Within r2SCAN+rVV10, Li4ZnGe2TeSe6 (space group Cc, no. 9) is found to have a density ρ of 4.15 g/cc, a ΔE vs. competing phases of 11 meV per atom and a cohesion energy of 3.35 eV/atom.